First-principles data

Formula  Case  Functional  Remark  Result
hydroxylated α-cristobalite SiO₂(101) (single silanols, 4.9 OH/nm²)  gain peak (mostly the O-H stretch of hydrogen-bonded OH bonded to Si) in the infrared difference spectrum (after less before, reacting groups only, field normal to the surface, 20 cm-1 line width) of the step Hf-O-H* + Ti(OMe)4 → Hf-O-Ti(OMe)3* + MeOH (earlier: HfCl4 binds at O-H and loses Cl as HCl, then H2O replaces the grafted group's Cl with OH, releasing HCl (three times)), computational cell 1.6 nm² in area  r2SCAN+rVV10  such values missed their lab check in r2SCAN+rVV10; the product may have lower forms  harmonic wavenumber 3090 1/cm
β-Si₃N₄(0001) with 6.0 NH₂/nm² and 6.0 NH/nm²  band of the symmetric N-H stretch of NH2 bonded to Si (one mode per cell) at the reacting site after the step N-H* + HfI4 → N-HfI3* + HI, computational cell 1.5 nm² in area  rev-vdW-DF2  such values missed their lab check in r2SCAN+rVV10; the product may have lower forms  harmonic wavenumber 3395 1/cm
H/Si(100)-(2×1) at 1 ML coverage (one H on each dimerized Si)  band of the umbrella of CH3 bonded to C (mixed with the wag of CH2 bonded to C and N; 7 modes per cell) at the reacting site after the step Si-H* + Hf(NEt2)4 → Si-Hf(NEt2)3* + HNEt2, computational cell 1.2 nm² in area  DFT-PBEsol  the product may have lower forms  intensity-weighted centroid of the harmonic frequencies 1323 1/cm
OH-terminated amorphous InGaZnO₄ (6.9 OH nm⁻²)  band of the antisymmetric Si-Cl stretch of Cl bonded to Si (3 modes per cell) at the reacting site before the step O-H* + O-Si(SiCl3)Cl2* → (O)2Si(SiCl3)Cl* + HCl (earlier: Si2Cl6 binds at O-H and loses Cl as HCl; SiCl3 = trichlorosilyl), computational cell 1.2 nm² in area  DFT-PBEsol  such values missed their lab check in r2SCAN+rVV10; one small patch, and a learned potential made the glass  intensity-weighted centroid of the harmonic frequencies 560 1/cm